Crystal; Symmetry; System; Functional; Substitution energy [eV]
ScAgSn; P31m; Al substituting for Sn (next to 6 Ag and 3 Sc), 1 in 9; DFT-PBEsol; 0.1